According to TASK, BeMg3SeTe3 (Amm2) has a directional harmonic mean hole mass ⟨1/m_h*⟩⁻¹ of 0.498 m_e.

At the DFT (LDA) level, AgZnGaS3 (Cm) (under biaxial strain of +1% in the (001) plane) (remark: doubtful) shows a directional harmonic mean hole mass ⟨1/m_h*⟩⁻¹ of 1.162 m_e.

At the DFT-PBEsol level, PbCdF4 (P4/mmm) (pressurized to 15 GPa) shows a directional harmonic mean hole mass ⟨1/m_h*⟩⁻¹ of 2.049 m_e.

At the rev-vdW-DF2 level, Mo3S4Se2 (Cm) (at 4 GPa) shows a directional harmonic mean hole mass ⟨1/m_h*⟩⁻¹ of 0.667 m_e.